HSE06 run on Na2LiAgAu2C6 [C2, no. 5] finished: hole mass (harmonic mean over directions) = 1.057 m_e, shear modulus (Hill average) = 17.02 GPa, Young's modulus (Hill average) = 44.22 GPa, highest zone-centre vibration of the computed cell = 2064 cm⁻¹, energy of mixing from Na2LiAg3C6 and Na2LiAu3C6 in the R32 structure = -1.701 meV/atom, Poisson's ratio (Hill average) = 0.299
LDA+U run on 1T-Gd2CCl2 finished: largest spin moment on one atom = 6.886 μB
HSE06 run on TaRh5 [P-62m, no. 189] finished: volume = 14.1 Å³/atom
PET-OMat-S (machine-learned potential) run on Mg2Cd4Se5Te [P3m1] finished: elastic constant C44 = 13.05 GPa, Poisson's ratio (Hill average) = 0.342, longitudinal speed of sound in a polycrystal = 3.656 km/s, transverse speed of sound in a polycrystal = 1.791 km/s, elastic Debye temperature = 192.8 K
HLE16 run on NaAgF2 [P63/mmc] finished: mean electronic relative permittivity = 2.062, long-wavelength refractive index (mean over directions) = 1.436, birefringence (extraordinary less ordinary index) = -0.020
r²SCAN run on AlCu [P6/mmm, no. 191], -1.2% uniaxial strain along [1-100] finished: computed band gap = 0.00 eV [measured: unstrained AlCu (body-centered orthorhombic): band gap = 0 eV (metallic, no gap)]
PBEsol run on KSbTe2 [R3m, no. 160] finished: lowest optical phonon at the zone centre (negative if imaginary) = 74.96 cm⁻¹
LDA run on NbVF6 [I4/mmm, no. 139], -0.5% uniaxial strain along [110] finished: density of states within about 0.4 eV of the Fermi level = 0.561 states/eV per atom, largest spin moment on one atom = 2.196 μB
GFN1-xTB (tight binding) run on GeSi3 [I-42d, no. 122], +1.5% uniaxial strain along [100] finished: volume = 22.7 Å³/atom
PBEsol run on MgZrN2 [R-3m, no. 166], -1% biaxial strain in the (0001) plane finished: computed smallest direct gap = 1.902 eV
HSE06 run on delafossite CuGaO2, -0.5% biaxial strain in the (10-10) plane finished: lowest optical phonon at the zone centre (negative if imaginary) = 129.4 cm⁻¹
LDA run on In3Al4P6As [R3m, no. 160] finished: electron effective mass = 0.37 m_e
r²SCAN run on Rh3Al5 [Cmm2] finished: density = 6.515 g/cm³, mean distance to the nearest neighbour = 2.528 Å, lattice constant a = 5.783 Å, lattice constant b = 7.170 Å, lattice constant c = 5.454 Å, mean distance from the Rh site to its 12 nearest neighbours = 2.733 Å
PET-OMat-S (machine-learned potential) run on Al2B2As3P [Pm, no. 6] finished: shear modulus (Hill average) = 59.22 GPa, Young's modulus (Hill average) = 146.4 GPa, highest zone-centre vibration of the computed cell = 622.0 cm⁻¹, energy of mixing from AlBP2 and AlBAs2 in the Pmn21 structure = 30.41 meV/atom, Poisson's ratio (Hill average) = 0.236, Vickers hardness (empirical estimate) = 8.943 GPa
PET-OMAD-S (machine-learned potential) run on Mo2WAl [P4/mmm] finished: shear modulus (Hill average) = 69.43 GPa, Young's modulus (Hill average) = 188.4 GPa, elastic constant C11 = 292.0 GPa, elastic constant C12 = 194.2 GPa, elastic constant C13 = 191.7 GPa, elastic constant C33 = 246.4 GPa
mBJ run on Mg3ZnO4 [C2/m] finished: computed band gap = 5.20 eV
HSEsol run on In4AlNSb4 [R3m] finished: volume = 29.1 Å³/atom
PET-OMAD-S (machine-learned potential) run on In4BP2Sb3 [R3m, no. 160] finished: lowest optical phonon at the zone centre (negative if imaginary) = 22.14 cm⁻¹
MS1 run on Ag2HgGeSe4 [I-4, no. 82] finished: volume = 26.7 Å³/atom
evGW0@r2SCAN run on orthorhombic perovskite KNbO3, +2.25% shear strain between [001] and [100] finished: computed smallest direct gap = 4.782 eV
HSE03 run on BaSnZnSb2 [Cmc21, no. 36] finished: volume = 31.7 Å³/atom
PBEsol run on In4AlP5 [I-4m2] finished: formation energy = -0.27 eV/atom
rVV10 run on Cd2MnI5Cl [Cm, no. 8] finished: bulk modulus = 20 GPa
LDA run on Nb2PtS4Se2 [P3m1] finished: formation energy = -0.86 eV/atom